Simulation summary

## ErSCl in Pmmn
r2SCAN+rVV10 results
remark: 4f moments left out
net moment: 0.0 μB per atom

## Cd3Po2Se in Imm2
r²SCAN results
net moment: 0.0 μB per atom

## PtMg3 in P6_3/mmc
r²SCAN results
net moment: 0.0 μB per atom

## Be5Ti in P6/mmm
r²SCAN results
net moment: 0.0 μB per atom